## hydroxylated monoclinic HfO2(-111), with 2.3 terminal OH and 2.3 bridging OH per nm², those unreacted O-H bonds that were held in place (3 per cell) around the step O-H* + SiCl4 → O-SiCl3* + HCl, 1.3 nm² cell
finite-field PBEsol results
remark: not checked against measurements; each bond is taken as a local mode
pre-reaction IR intensity summed over their stretching modes, with the field perpendicular to the surface: 62 km/mol